We ran PBEsol + Landauer transport on P substituting for Al at the Σ11 (113)[1-10] symmetric tilt grain boundary in L12 Al3Sc (solute concentration per unit boundary area: 0.9 nm⁻²) (remark: the same calculation in r2SCAN missed its lab check on pure metals' clean boundaries; may not be converged) and found that its change in specific resistance relative to the clean grain boundary is -0.070 fΩ m², its resistance–area product (RA) is 1.65 fΩ m², its average probability of electron reflection is 48.7 % and its Landauer conductance per unit cross-sectional area is 0.2950 ×10¹⁵ S/m².

We ran DFT (PBEsol) on a 2-atom Pt cluster on monolayer 1T-SnS2 (lowest form found, including any reaction with the surface) (remark: the same calculation in r2SCAN+rVV10 missed its lab check; it reacts with the surface, and a lower structure may well be missing; the program warned about an electronic state) and found that its average binding energy per atom of the supported cluster, free-atom reference (positive = bound) is 5.84 eV.

We ran r2SCAN ΔSCF on r2SCAN+rVV10 geometries on a surface Si atom (bonded to 3 Si, and to S of the adsorbate; 0.4 Å below the adsorbate-free surface's top heavy atom) beside intact adsorbed COS on bare (100)-oriented silicon surface with asymmetric dimers in a primitive (2×2) pattern (θ = 0.85 nm⁻²) (remark: its lab check passed, but had no case like this; partly dissociated, with a bond stretched by over 18%) and found that its Si 2p3/2 core-level binding energy (CLBE, from the surface's pre-adsorption vacuum level, aligned to one measured peak) is 104.45 eV, its silicon 2p3/2 core-electron binding energy shift (ΔCEBE) from the same level in the substrate is 0.21 eV, its initial-state contribution to the substrate-referenced silicon 2p3/2 binding-energy shift is 0.06 eV and its Si 2p3/2 core-level shift from the substrate line (final-state part only) is 0.15 eV.

We ran ωB97M-V//ωB97X-D3(BJ) on gaseous NbO(OMe)2 (name: dimethoxooxoniobium) and found that its cation relaxation energy (E_relaxed − E_neutral geometry) is -0.35 eV and its change in anion energy upon geometry optimization from the neutral structure is -0.12 eV.

We ran r2SCAN+rVV10 on a neutral Al atom on Ga's site in GaN(112̄0) clean surface (1.14 nm² supercell) and found that its average distance from the aluminum atom in the uppermost atomic layer to the host atoms bonded to it is 1.81 Å, its mean Al–host bond length with Al one atomic layer below the topmost layer is 1.89 Å, its average bond distance ⟨r⟩ to the surrounding host atoms for Al in the third atomic plane is 1.90 Å, its mean length of the Al atom's bonds to the host (in the fourth atomic layer) is 1.89 Å and its mean length of the Al atom's bonds to the host (in the fifth atomic layer) is 1.89 Å.

We ran DFT (r2SCAN) on La:HfO₂ (polar Pca2_1, 12.5% cation substitution, dopants clustered on adjacent sites, compensating vacancies on 3.12% of O sites) (stress-free Hf₂₈La₄O₆₂ cell, monodomain, 1 = long axis, 3 = polarization direction with fluorite as the nonpolar reference) (remark: not checked against measurements; the polar phase is strongly distorted; uncertain, as one strain is very soft; functionals disagree widely) and found that its piezoelectric coefficient d33 is -1.1 pm/V.

We ran PBEsol ΔSCF on r2SCAN+rVV10 geometries on a Cl atom (bonded to P, and to Ru of the surface) of intact adsorbed PCl3 on pristine RuAl (110) facet (θ = 1.00 nm⁻²) (remark: its lab check passed, but had no case like this; at best metastable, as a reacted form is lower) and found that its Cl 2p3/2 binding energy (referenced to the Fermi level, calibrated to one measured line) is 198.87 eV.

When the B_Si–B_Si center in 3C-silicon carbide in F4̄3m (charge-state-specific ground-state geometry) is calculated with hybrid DFT (HSE06) (remark: the pair may not be bound; not checked against measurements), the relaxation volume of the defect with charge -2, electron chemical potential at the VBM is -12.0 Å^3, the relaxation volume (charge state -2, electron reservoir at the CBM) is -11.1 Å^3, the lower bound over defect orientations of the formation energy change per unit tensile biaxial strain in the (001) plane, charge -2, Fermi level at VBM is 228 meV/%, the biaxial strain coefficient of the defect formation energy ((001) plane, tensile positive), highest value over all orientations, charge state -2, Fermi energy at the valence-band edge is 231 meV/%, the minimum ∂E_form/∂ε over orientations, uniaxial tension along [110] with lateral relaxation, charge state -2, Fermi level at E_v is 119 meV/% and the max. dE_f/dε over orientations (uniaxial stress ∥ [110], tensile ε > 0, q = -2, E_F = E_VBM) is 122 meV/%.

We ran rev-vdW-DF2 on Ti adatom on a free-standing 1H-NbS₂ monolayer with a V_S2 column vacancy (top and bottom S of the same column missing) (remark: the same calculation in r2SCAN+rVV10 missed its lab check) and found that its saddle-point energy for permeation relative to the free atom is -4.47 eV, its transition-state energy of through-layer migration, bulk titanium as reference is 0.92 eV and its energy relative to an adatom on the pristine sheet at the transition state for passing through is 2.58 eV.

When Mn on Hf's site in monoclinic HfO2 in P21/c (net spin 5 μB at charge +2 and 4 μB at charge +1) is calculated with hybrid DFT (HSE06) (remark: the spin is unsure; from an extrapolated curve; such values missed their lab check), the reorganization energy in charge state +2, from the optimized geometry of charge state +1 is 0.89 eV and the S_HR in charge state +2, from the geometry of charge state +1 is 28.

When (cyclopentadienyl)tris(dimethylamido)hafnium adsorbed on a full inhibitor layer of butyl(dimethylamino)dimethylsilane (bound by SiMe2(nBu)(NMe2) + H* → SiC6H15* + C2H7N; 2.1 per nm²) on a-SiO₂ with an OH site density of 4.1 sites/nm² (A = 1.45 nm², P = 10 Pa) is calculated with transition-state theory on HSE06-D3(BJ)//r2SCAN+rVV10 (remark: not checked against measurements; one patch of a glass that a learned potential made; the slab has a lower form; with estimated vibrations), the log10(θ) at adsorption-desorption equilibrium for the intact molecule, 250 °C, reactions ignored is -8.1.

We ran rev-vdW-DF2 on the reaction Ir(acac)(CO)2* → Ir(CO)2* + acac* on Si-terminated IrSi(011) (axes b < a < c) (acac: acetylacetonate) (remark: this method missed its lab check) and found that its energy barrier for the surface reaction from the adsorbed initial state is 0.16 eV and its transition-state energy relative to the gas-phase reactant is -2.60 eV.

We ran PBE0-D3(BJ) on the gas-phase reaction Ba(iPrCp)2 → Ba(iPrCp) + iPrCp and found that its closest Ba···C distance to the leaving ligand in the undissociated reactant is 2.896 Å, its longest barium-carbon distance to the departing ligand in the reactant is 2.955 Å, its total Wiberg-Mayer bond order to the dissociating ligand is 0.37, its QTAIM charge of the leaving ligand in the reactant is -0.72 e and its electronic dissociation energy to frozen fragments is 390 kJ mol⁻¹.

When an O atom (bonded to 1 In, 1 Ga and 2 Zn; 3.29 Å from the defect) at interstitial H (charge +1; as a hydroxyl; nearest metals Zn at 2.3 Å, Ga at 2.4 Å, Zn at 2.8 Å, Zn at 2.9 Å and Zn at 3.1 Å) in amorphous InGaZnO4 of low density (5.53 g/cm³) is calculated with DFT (r2SCAN) (remark: not checked against measurements; a learned potential made the glass; without the cell's charged background, about 0.2 eV higher per unit of positive charge; with the core hole its sign may differ), the initial-state O 1s core-level binding energy shift relative to the O average in the defect-free film is 0.49 eV and the change in the atom's initial-state O 1s binding energy on introducing the defect is -0.02 eV.

We ran DFT (r2SCAN) on F-43m SiGe containing 3.7×10²⁰ cm⁻³ of C_Si defects (1.56% of Si sites) (ordered alloy, neutral dopants in a periodic supercell, undoped r2SCAN lattice parameters, without SOC) (remark: the same calculation in HSE06 missed its lab check; other states lie between the host-like edges) and found that its computed Δ(E_C − E_V) on doping for the host-like band edges is -0.004 eV.

When the P_Si–P_Si center in beta-silicon nitride (charge 0, Cs symmetry, local vibrational mode: the 3rd highest of 4, in a phonon gap) is calculated with PBEsol at r2SCAN's lattice (remark: its lab check passed, but had no case like this), the harmonic wavenumber ν̃ is 807 cm^-1.